Relaxed structures from a DFT study of interstitial C near the interface of SiO2 on Si3N4

They can include metastable forms and reference structures, such as a clean host or a free molecule. Learned potentials proposed many of the starting structures, and made any amorphous part.

A periodic cell (CH11N81O75Si97, charge +1, net moment 1 μB), relaxed in HSE06:
265
Lattice="11.3 0 0 0 11.3 0 0.0291 0.0511 25.4063" pbc="T T T"
O 6.297 10.144 0.142
Si 6.865 8.627 0.239
O 9.006 5.922 0.334
N 1.715 6.391 0.326
Si 3.229 9.693 0.295
O 10.4 10.663 0.311
N 10.72 7.894 0.462
O 0.863 3.615 0.835
O 5.051 5.884 0.802
N 4.186 8.324 0.822
N 1.675 9.239 0.846
Si 1.496 2.054 0.999
Si 9.707 2.657 0.997
Si 6.237 4.788 1.089
N 3.776 11.111 1.093
Si 3.619 3.853 1.33
C 10.982 4.023 1.253
Si 5.513 10.905 1.296
N 8.156 3.213 1.363
Si 9.932 6.681 1.394
N 6.281 1.027 1.654
O 2.896 2.429 1.681
N 5.201 3.535 1.761
N 6.63 7.979 1.831
Si 10.626 11.28 1.813
N 9.329 1.105 1.898
N 11.098 5.308 1.967
Si 1.568 6.093 1.955
N 0.648 1.113 2.108
Si 7.761 1.658 2.087
N 2.756 4.938 2.339
Si 5.027 8.405 2.375
N 7.121 5.342 2.487
Si 1.27 9.2 2.529
Si 5.522 2.142 2.766
N 11 9.907 2.788
N 5.203 10.039 2.807
Si 7.959 3.936 2.944
N 9.163 7.149 2.901
H 10.241 9.252 2.938
Si 3.759 10.997 2.894
Si 7.386 6.974 2.981
N 1.368 7.501 3.025
N 7.058 2.532 3.489
H 3.707 6.784 3.456
N 2.354 10.172 3.482
Si 10.953 4.58 3.622
N 4.327 1.23 3.665
N 4.394 7.483 3.693
Si 0.715 1.721 3.82
N 0.898 3.445 3.78
N 9.463 3.824 3.822
Si 2.413 4.238 3.858
H 9.734 1.844 4.089
N 10.489 1.276 4.438
Si 9.638 6.74 4.539
N 11.147 6.006 4.626
N 6.827 7.428 4.598
N 2.421 5.67 4.72
Si 1.349 6.916 4.721
N 1.962 1.133 4.862
N 3.445 3.52 4.999
Si 3.529 1.85 5.114
N 8.415 5.575 5.099
Si 1.879 10.707 5.085
H 7.445 2.435 5.237
Si 5.24 7.221 5.172
Si 8.993 4.049 5.539
N 0.319 10.402 5.668
Si 10.287 0.305 5.777
Si 7.778 6.874 5.936
N 9.274 7.78 5.855
N 8.066 2.713 6.007
Si 3.312 4.993 5.969
N 4.871 5.668 6.012
N 1.845 7.694 6.198
N 3.065 10.14 6.216
N 8.918 10.684 6.268
H 5.544 10.672 6.415
H 10.688 5.194 6.525
N 5.052 8.28 6.557
N 4.162 1.528 6.688
N 10.092 4.412 6.748
Si 3.344 8.525 6.797
Si 9.295 9.094 6.903
Si 4.272 11.125 6.969
N 10.734 0.852 7.306
N 2.272 5.166 7.361
Si 5.786 5.271 7.437
N 6.993 6.558 7.398
Si 0.353 10.638 7.38
Si 7.456 2.486 7.59
N 6.052 3.543 7.66
Si 1.819 6.788 7.742
N 7.687 9.16 7.724
Si 7.972 10.899 7.747
N 6.784 0.867 7.919
Si 6.317 8.14 7.86
N 10.757 9.283 7.947
N 1.629 0.209 8.134
Si 4.664 2.542 8.093
N 0.567 3.164 8.264
Si 10.234 3.802 8.306
N 3.153 7.689 8.316
Si 0.527 1.496 8.412
N 8.924 2.706 8.531
Si 1.947 4.064 8.631
N 4.204 10.832 8.69
N 4.888 5.547 8.842
N 3.252 3.084 8.877
N 0.567 6.941 8.93
Si 5.65 0.36 9.236
N 8.871 11.154 9.183
Si 0.234 8.6 9.302
Si 4.288 7.02 9.441
Si 2.584 10.966 9.432
N 5.608 8.149 9.46
Si 9.407 1.443 9.595
N 10.215 4.855 9.647
H 5.25 4.985 9.602
N 5.079 1.849 9.701
N 1.685 9.543 9.857
N 11.088 1.257 9.966
N 1.713 4.839 10.158
H 9.403 4.785 10.241
Si 0.25 5.744 10.222
N 6.462 10.64 10.288
Si 3.553 2.294 10.417
N 2.401 0.99 10.66
Si 8.046 11.168 10.679
Si 5.867 9.135 10.848
N 10.906 8.674 10.89
N 8.437 1.563 10.982
N 3.863 6.494 11.029
H 8.803 7.032 11.049
Si 0.648 0.849 11.374
Si 2.931 5.021 11.351
Si 1.176 9.204 11.463
N 3.67 3.475 11.703
Si 9.975 7.535 11.777
N 11.177 6.255 11.851
O 7.054 8.737 11.912
N 4.473 9.169 11.91
N 8.71 10.745 12.225
Si 3.77 7.635 12.319
N 0.956 10.668 12.269
N 2.043 8.011 12.394
Si 9.085 1.156 12.492
N 10.789 1.582 12.589
O 2.24 5.416 12.776
O 5.603 4.74 12.929
Si 1.163 6.616 12.942
Si 7.445 9.927 12.998
N 6.098 11.055 13.023
Si 4.534 3.531 13.25
N 9.616 8.164 13.323
Si 4.621 10.239 13.313
H 10.189 8.974 13.531
O 3.273 11.121 13.506
O 5.418 2.236 13.572
O 8.047 1.629 13.668
N 4.662 7.053 13.749
Si 1.715 10.74 13.792
Si 6.515 1.139 13.947
Si 6.014 5.96 13.911
O 7.461 6.751 13.89
Si 0.12 1.874 14.13
O 1.187 3.074 14.189
O 0.852 6.884 14.518
Si 8.417 7.937 14.522
O 0.933 0.559 14.614
O 3.602 3.724 14.603
N 7.576 9.438 14.644
O 1.535 9.421 14.672
N 4.858 9.546 14.893
O 10.255 2.142 15.193
Si 4.529 7.918 15.241
O 6.2 5.159 15.318
Si 2.249 3.281 15.411
O 6.397 0.528 15.459
Si 1.547 8.022 15.461
Si 6.297 10.19 15.622
O 3.064 7.628 15.834
O 9.123 7.763 15.96
O 2.431 1.868 16.237
O 5.651 7.401 16.319
O 1.536 4.357 16.443
Si 6.346 5.971 16.704
Si 10.252 1.98 16.793
O 10.521 5.802 16.832
O 0.833 8.245 16.883
O 8.77 1.527 17.173
Si 9.311 6.789 17.232
O 6.186 9.962 17.232
O 0.103 0.968 17.273
O 7.839 6.095 17.323
Si 1.707 0.895 17.371
Si 0.219 4.659 17.384
O 10.578 3.368 17.509
O 1.978 10.574 17.493
O 5.492 5.138 17.749
Si 1.231 9.251 18.102
O 4.713 2.796 18.349
Si 7.995 1.783 18.553
O 7.302 3.247 18.586
Si 5.857 10.768 18.602
O 4.404 0.162 18.723
O 6.861 0.694 18.723
O 2.293 1.574 18.724
Si 5.829 3.909 18.723
O 9.663 7.509 18.657
O 11.109 9.689 18.75
O 0.61 5.067 18.884
Si 3.862 1.642 19.1
O 2.11 8.392 19.191
Si 9.984 8.836 19.545
O 9.065 1.505 19.726
O 8.572 9.574 19.784
O 6.041 9.838 19.924
O 5.765 4.614 20.172
O 3.854 6.548 20.203
Si 0.769 4.944 20.479
Si 2.52 7.45 20.46
O 3.978 2.103 20.644
O 1.875 3.788 20.708
Si 7.371 9.849 20.848
O 1.333 6.416 20.908
Si 4.856 5.596 21.07
O 10.601 8.73 21.06
Si 8.978 0.981 21.25
O 10.695 4.507 21.282
Si 3.174 3.22 21.479
O 7.673 11.323 21.501
O 10.244 0.049 21.627
O 2.886 8.425 21.717
O 4.018 4.521 21.958
O 5.791 6.522 21.987
O 7.251 8.725 22.013
O 8.982 2.389 22.06
Si 10.843 9.941 22.134
Si 10.071 3.531 22.449
O 1.121 10.233 22.379
O 2.695 2.401 22.767
Si 6.806 7.41 22.858
O 11.296 2.656 23.028
Si 2.193 9.172 22.953
O 8.108 6.512 23.245
O 10.15 9.444 23.513
Si 1.452 2.88 23.637
O 9.362 4.349 23.668
O 1.531 4.561 23.684
O 1.282 8.102 23.784
O 3.676 6.527 24.049
O 3.227 9.785 24.058
Si 8.348 5.382 24.378
N 6.123 7.772 24.398
Si 2.559 5.447 24.568
O 1.564 1.778 24.853
O 6.956 4.789 24.989
H 10.163 2.225 25.091
Si 4.735 7.127 25.149
Si 9.948 9.301 25.094
O 3.409 4.214 25.192
Si 1.067 7.957 25.364
O 8.445 8.876 25.382

A periodic cell (CH11N81O75Si97), relaxed in HSE06:
265
Lattice="11.3 0 0 0 11.3 0 0.0291 0.0511 25.4063" pbc="T T T"
O 6.286 10.19 0.164
Si 6.784 8.658 0.292
Si 3.151 9.776 0.316
Si 9.595 3.67 0.399
N 1.696 6.455 0.365
N 10.619 7.852 0.443
O 10.232 10.649 0.368
O 9.167 5.518 0.493
O 11.128 3.342 0.691
N 1.59 9.289 0.841
N 4.124 8.445 0.865
Si 0.93 2.126 0.974
O 4.797 6.043 0.986
N 3.727 11.198 1.067
Si 5.884 4.912 1.331
Si 5.48 11.012 1.272
N 8.438 3.056 1.421
Si 3.332 3.799 1.375
N 6.205 1.178 1.53
Si 9.993 6.656 1.527
O 2.37 2.525 1.619
N 4.932 3.577 1.865
N 6.568 7.996 1.878
Si 1.49 6.17 2.012
Si 10.33 11.163 1.955
Si 7.795 1.533 2.1
N 11.168 5.578 2.119
N 0.304 1.098 2.157
N 8.83 0.341 2.418
N 2.616 4.958 2.372
Si 4.985 8.509 2.419
N 7.038 5.308 2.536
Si 1.245 9.243 2.554
Si 5.485 2.191 2.733
N 10.963 9.818 2.833
N 5.172 10.155 2.792
Si 7.977 3.89 2.888
N 9.078 7.126 2.947
Si 3.706 11.092 2.862
Si 7.327 6.967 3.025
N 1.454 7.595 3.096
H 10.253 9.179 3.156
N 7.022 2.564 3.414
H 3.511 7.082 3.535
N 2.32 10.264 3.462
N 4.24 1.319 3.626
Si 10.928 4.686 3.569
N 4.358 7.586 3.74
H 9.61 1.218 3.819
Si 0.553 1.769 3.823
N 0.805 3.487 3.803
N 9.436 3.94 3.798
Si 2.309 4.284 3.901
N 10.355 1.368 4.52
Si 9.59 6.743 4.605
N 6.771 7.422 4.634
N 11.114 6.071 4.718
N 2.373 5.724 4.757
Si 1.302 6.979 4.757
N 1.863 1.19 4.857
N 3.361 3.563 5.03
Si 3.44 1.895 5.094
Si 1.826 10.765 5.07
H 7.39 2.458 5.226
N 8.385 5.588 5.195
Si 5.186 7.259 5.204
Si 8.983 4.037 5.506
N 0.283 10.412 5.686
Si 10.242 0.331 5.804
N 9.201 7.819 5.888
N 8.007 2.739 5.996
Si 3.262 5.028 5.985
N 4.82 5.705 6.043
Si 7.727 6.887 5.98
N 1.814 7.738 6.248
N 3.025 10.177 6.203
N 8.885 10.701 6.305
H 10.779 5.053 6.433
H 5.519 10.71 6.383
N 5.012 8.321 6.594
N 4.115 1.554 6.667
N 10.127 4.327 6.701
Si 3.301 8.571 6.822
Si 9.25 9.115 6.937
Si 4.244 11.153 6.937
N 10.708 0.862 7.334
N 2.234 5.193 7.392
N 6.94 6.588 7.444
Si 0.325 10.645 7.386
Si 5.742 5.293 7.454
Si 7.423 2.509 7.579
N 6.014 3.565 7.669
Si 1.793 6.815 7.766
N 7.643 9.191 7.77
Si 7.936 10.923 7.759
N 6.748 0.886 7.921
Si 6.273 8.171 7.884
N 10.723 9.302 7.982
N 1.602 0.212 8.149
Si 4.63 2.554 8.073
N 0.549 3.164 8.303
Si 10.216 3.8 8.283
N 3.125 7.716 8.347
Si 0.504 1.498 8.431
N 8.887 2.724 8.542
Si 1.921 4.076 8.643
N 4.184 10.843 8.669
N 3.226 3.093 8.876
N 4.846 5.556 8.865
N 0.551 6.962 8.967
Si 5.622 0.37 9.227
N 8.828 11.186 9.202
Si 0.216 8.619 9.321
Si 2.573 10.973 9.427
Si 4.256 7.032 9.456
N 5.57 8.165 9.49
Si 9.379 1.468 9.614
N 10.197 4.861 9.629
H 5.214 4.993 9.622
N 5.053 1.857 9.691
N 1.677 9.555 9.876
N 11.064 1.255 9.99
N 1.689 4.837 10.182
H 9.345 4.859 10.168
Si 0.228 5.745 10.226
N 6.419 10.666 10.317
Si 3.538 2.302 10.403
N 2.392 0.993 10.666
Si 8.008 11.19 10.691
N 10.905 8.692 10.919
Si 5.838 9.15 10.863
N 8.422 1.577 11.022
N 3.844 6.494 11.047
H 8.799 7.058 11.057
Si 0.65 0.837 11.376
Si 2.916 5.021 11.36
Si 1.184 9.203 11.479
N 3.691 3.484 11.688
Si 9.977 7.546 11.787
N 11.16 6.254 11.864
O 7.028 8.729 11.921
N 4.452 9.171 11.942
N 8.692 10.729 12.222
Si 3.764 7.625 12.334
N 0.981 10.665 12.295
N 2.037 8.001 12.415
Si 9.09 1.129 12.51
N 10.785 1.544 12.607
O 2.225 5.402 12.794
O 5.673 4.738 12.871
Si 1.151 6.607 12.951
Si 7.441 9.906 13.005
N 6.096 11.03 13.063
Si 4.609 3.523 13.191
N 9.63 8.177 13.337
Si 4.609 10.226 13.345
O 5.5 2.235 13.529
H 10.181 9.008 13.52
O 3.276 11.129 13.572
O 8.093 1.563 13.74
N 4.686 7.021 13.745
Si 1.716 10.721 13.827
Si 6.054 5.946 13.88
O 7.494 6.749 13.889
Si 6.54 1.111 13.975
O 1.388 2.888 14.01
Si 0.175 1.838 14.112
O 0.85 6.874 14.534
Si 8.442 7.933 14.535
O 3.708 3.703 14.567
O 0.863 0.479 14.672
O 1.588 9.391 14.7
N 7.587 9.422 14.657
N 4.859 9.5 14.911
O 10.427 2.333 15.213
Si 4.553 7.864 15.247
Si 2.342 3.198 15.293
O 6.255 5.114 15.269
O 6.38 0.5 15.489
Si 1.577 7.99 15.477
Si 6.295 10.153 15.626
O 3.089 7.56 15.838
O 9.155 7.742 15.972
O 2.493 1.831 16.211
O 1.542 4.302 16.204
O 5.678 7.327 16.316
Si 6.399 5.9 16.668
Si 10.354 2.05 16.797
O 10.59 5.771 16.805
O 0.886 8.221 16.912
O 8.837 1.609 17.051
Si 9.364 6.735 17.216
O 6.18 9.873 17.23
O 0.16 0.988 17.28
Si 0.356 4.652 17.271
O 7.896 6.024 17.285
Si 1.767 0.889 17.372
O 2.002 10.564 17.512
O 10.713 3.389 17.601
O 5.57 5.026 17.7
Si 1.292 9.226 18.13
O 4.795 2.751 18.45
Si 8.059 1.702 18.451
O 6.917 0.62 18.583
O 7.39 3.166 18.625
O 1.065 5.091 18.64
Si 5.899 10.7 18.595
O 2.375 1.559 18.722
Si 5.931 3.864 18.743
O 9.724 7.417 18.656
O 4.458 0.106 18.763
O 11.168 9.6 18.817
Si 3.93 1.586 19.163
O 2.238 8.407 19.193
O 9.17 1.267 19.534
Si 10.041 8.719 19.586
O 8.613 9.433 19.824
O 6.103 9.786 19.925
O 5.92 4.657 20.146
Si 1.066 4.895 20.235
O 3.986 6.554 20.216
Si 2.638 7.447 20.454
O 2.169 3.788 20.634
O 4.069 1.977 20.728
O 10.927 4.332 20.757
O 1.458 6.371 20.8
Si 7.418 9.777 20.872
Si 9.087 0.843 21.086
Si 4.99 5.596 21.071
O 10.632 8.575 21.106
O 7.734 11.288 21.431
Si 3.364 3.184 21.541
O 10.3 11.192 21.516
O 9.204 2.307 21.766
O 2.935 8.379 21.754
Si 10.405 3.385 21.965
O 4.231 4.482 21.969
O 5.892 6.521 22.013
O 7.28 8.721 22.101
Si 10.866 9.824 22.149
O 1.137 10.164 22.344
O 0.326 2.523 22.551
O 2.896 2.489 22.905
Si 6.782 7.437 22.977
Si 2.2 9.128 22.974
O 9.853 4.384 23.1
O 8.039 6.502 23.495
O 10.14 9.445 23.539
Si 1.502 2.89 23.581
H 8.381 3.001 23.745
O 1.471 4.569 23.699
O 1.248 8.089 23.792
C 8.977 3.85 24.075
O 3.623 6.538 24.071
O 3.196 9.797 24.069
N 6.006 7.8 24.458
Si 8.039 5.331 24.588
Si 2.476 5.487 24.609
O 1.312 1.876 24.831
Si 9.85 9.286 25.124
O 3.306 4.248 25.238
Si 4.594 7.208 25.221
O 6.664 4.894 25.272
O 8.35 8.767 25.298
Si 0.994 7.983 25.383

A periodic cell (CH11N81O75Si97, charge -1, net moment 1 μB), relaxed in HSE06:
265
Lattice="11.3 0 0 0 11.3 0 0.0291 0.0511 25.4063" pbc="T T T"
Si 9.648 2.892 0.147
O 6.245 10.154 0.162
N 1.693 6.459 0.335
Si 6.824 8.646 0.288
Si 3.177 9.757 0.322
N 10.647 7.914 0.445
O 10.311 10.657 0.385
O 8.691 6.202 0.608
O 11.169 3.195 0.726
N 1.619 9.289 0.843
N 4.135 8.415 0.867
Si 1.004 2.054 1.004
O 4.828 6.012 0.98
N 3.732 11.177 1.086
Si 5.928 4.878 1.302
Si 5.48 10.982 1.285
N 8.454 2.968 1.361
Si 3.345 3.79 1.392
N 6.208 1.138 1.54
Si 9.911 6.751 1.516
O 2.425 2.492 1.678
N 4.944 3.565 1.872
N 6.595 7.987 1.88
N 11.087 5.594 2.03
Si 1.429 6.153 1.967
Si 10.361 11.136 1.978
Si 7.806 1.488 2.094
N 0.37 1.028 2.198
N 2.572 4.953 2.349
N 8.853 0.303 2.433
Si 5.007 8.482 2.412
Si 1.258 9.224 2.55
N 7.045 5.271 2.552
Si 5.504 2.173 2.729
Si 8.014 3.848 2.791
N 5.176 10.124 2.807
N 10.978 9.787 2.859
Si 3.717 11.067 2.877
Si 7.357 6.938 3.019
N 9.096 7.182 3.025
N 1.451 7.57 3.07
H 10.267 9.12 3.127
N 7.048 2.543 3.391
Si 10.901 4.68 3.476
H 3.545 7.02 3.506
N 2.331 10.237 3.48
N 4.261 1.294 3.642
N 4.369 7.555 3.73
H 9.616 1.191 3.809
Si 0.557 1.763 3.823
N 0.786 3.486 3.78
N 9.429 3.929 3.758
Si 2.288 4.278 3.884
N 10.35 1.369 4.522
Si 9.614 6.738 4.631
N 6.782 7.385 4.643
N 2.39 5.717 4.744
N 11.132 6.044 4.681
Si 1.307 6.959 4.723
N 1.865 1.185 4.868
N 3.347 3.55 5.015
Si 3.444 1.885 5.085
Si 1.824 10.758 5.066
H 7.372 2.462 5.195
N 8.426 5.57 5.235
Si 5.196 7.234 5.192
Si 8.995 4 5.457
N 0.283 10.411 5.694
Si 10.242 0.33 5.801
N 9.217 7.795 5.935
N 7.99 2.729 5.974
Si 3.263 5.012 5.968
N 4.819 5.689 6.049
Si 7.739 6.861 5.988
N 1.814 7.728 6.225
N 3.02 10.174 6.213
H 10.885 4.892 6.332
N 8.887 10.697 6.311
H 5.514 10.702 6.397
N 10.19 4.216 6.627
N 5.012 8.308 6.583
N 4.114 1.554 6.673
Si 3.301 8.561 6.8
Si 9.249 9.11 6.946
Si 4.237 11.152 6.941
N 10.706 0.862 7.337
N 2.23 5.186 7.382
Si 0.325 10.647 7.386
Si 5.739 5.29 7.457
N 6.937 6.581 7.454
Si 7.421 2.509 7.557
N 6.015 3.563 7.677
Si 1.79 6.812 7.742
N 7.637 9.193 7.779
Si 7.931 10.921 7.754
N 6.746 0.887 7.922
Si 6.269 8.166 7.872
N 10.723 9.311 7.993
Si 4.633 2.552 8.072
N 1.601 0.211 8.157
Si 10.227 3.786 8.236
N 0.561 3.156 8.316
N 3.12 7.714 8.334
Si 0.505 1.494 8.43
N 8.884 2.728 8.526
Si 1.927 4.076 8.637
N 4.184 10.847 8.678
N 3.232 3.098 8.881
N 4.84 5.554 8.868
N 0.559 6.968 8.961
Si 5.621 0.375 9.226
N 8.824 11.19 9.199
Si 0.225 8.621 9.317
Si 4.248 7.035 9.445
Si 2.576 10.974 9.429
N 5.562 8.168 9.485
Si 9.376 1.474 9.599
N 10.202 4.864 9.578
H 5.211 4.999 9.628
N 5.054 1.859 9.699
N 1.683 9.556 9.883
N 11.059 1.255 9.991
H 9.32 4.923 10.062
N 1.686 4.838 10.177
Si 0.224 5.745 10.202
N 6.417 10.671 10.32
Si 3.538 2.304 10.403
N 2.39 0.997 10.673
Si 8.007 11.197 10.683
N 10.905 8.694 10.915
Si 5.833 9.153 10.854
N 8.42 1.585 11.013
N 3.837 6.501 11.043
H 8.794 7.063 11.049
Si 0.646 0.843 11.373
Si 2.91 5.026 11.353
Si 1.179 9.208 11.478
N 3.683 3.489 11.692
N 11.153 6.252 11.849
Si 9.975 7.548 11.776
O 7.019 8.735 11.922
N 4.448 9.178 11.941
N 8.686 10.739 12.22
Si 3.757 7.632 12.328
N 0.971 10.67 12.296
N 2.03 8.005 12.415
Si 9.084 1.139 12.501
N 10.779 1.552 12.609
O 2.219 5.406 12.789
O 5.661 4.745 12.879
Si 1.143 6.609 12.939
Si 7.433 9.916 12.998
N 6.089 11.041 13.06
Si 4.594 3.531 13.195
N 9.627 8.18 13.327
Si 4.605 10.235 13.341
O 5.486 2.244 13.537
H 10.174 9.015 13.503
O 3.27 11.134 13.571
O 8.084 1.58 13.729
N 4.681 7.033 13.743
Si 1.71 10.726 13.823
Si 6.047 5.957 13.88
O 7.489 6.756 13.883
Si 6.533 1.122 13.97
O 1.36 2.909 14.033
Si 0.16 1.842 14.118
O 0.842 6.876 14.525
Si 8.439 7.942 14.527
O 3.691 3.711 14.571
O 0.864 0.488 14.671
O 1.578 9.396 14.695
N 7.584 9.43 14.651
N 4.857 9.515 14.912
O 10.401 2.31 15.221
Si 4.547 7.879 15.242
Si 2.328 3.21 15.307
O 6.251 5.132 15.272
O 6.382 0.512 15.485
Si 1.567 7.992 15.469
Si 6.297 10.166 15.627
O 3.082 7.57 15.829
O 9.152 7.746 15.964
O 2.485 1.838 16.215
O 1.538 4.314 16.229
O 5.674 7.35 16.311
Si 6.39 5.922 16.67
Si 10.344 2.044 16.809
O 10.578 5.779 16.814
O 0.876 8.223 16.901
O 8.837 1.599 17.093
Si 9.357 6.753 17.221
O 6.198 9.896 17.233
O 0.159 0.99 17.287
Si 0.342 4.659 17.289
O 7.886 6.046 17.289
Si 1.765 0.888 17.376
O 1.999 10.562 17.506
O 10.699 3.393 17.595
O 5.547 5.058 17.695
Si 1.273 9.228 18.124
O 4.777 2.771 18.419
Si 8.052 1.74 18.488
O 6.922 0.645 18.611
O 7.366 3.202 18.599
Si 5.91 10.721 18.603
O 4.463 0.124 18.739
O 2.374 1.558 18.723
Si 5.904 3.89 18.734
O 1.025 5.089 18.668
O 9.716 7.443 18.654
O 11.145 9.627 18.783
Si 3.933 1.601 19.15
O 2.192 8.397 19.195
O 9.141 1.371 19.607
Si 10.033 8.752 19.584
O 8.605 9.459 19.822
O 6.104 9.812 19.933
O 5.891 4.673 20.137
O 3.931 6.533 20.185
Si 1.044 4.876 20.266
Si 2.599 7.436 20.46
O 2.169 3.778 20.623
O 4.092 1.997 20.707
O 10.929 4.27 20.796
O 1.422 6.36 20.821
Si 7.418 9.792 20.89
Si 9.077 0.888 21.149
Si 4.958 5.615 21.065
O 10.653 8.621 21.088
Si 3.367 3.186 21.536
O 10.318 11.233 21.493
O 7.74 11.299 21.456
O 2.927 8.374 21.744
O 9.189 2.323 21.89
O 4.217 4.492 21.967
O 5.825 6.594 21.97
Si 10.409 3.382 22.059
O 7.277 8.726 22.096
Si 10.896 9.871 22.138
O 1.174 10.194 22.317
O 0.305 2.512 22.674
O 2.903 2.459 22.877
Si 6.78 7.421 22.963
Si 2.215 9.145 22.972
O 9.9 4.492 23.111
O 7.995 6.452 23.414
O 10.179 9.503 23.524
Si 1.55 2.862 23.636
O 1.51 4.545 23.692
O 1.252 8.12 23.782
O 3.647 6.519 24.075
O 3.22 9.795 24.067
C 9.275 4.202 24.278
N 6.035 7.78 24.464
Si 2.493 5.476 24.614
Si 8.098 5.481 24.727
O 1.465 1.815 24.867
H 9.677 1.578 24.992
Si 9.885 9.328 25.111
O 6.701 4.828 25.249
Si 4.625 7.184 25.226
O 8.358 8.91 25.236
O 3.303 4.225 25.251
Si 1.003 8.001 25.376
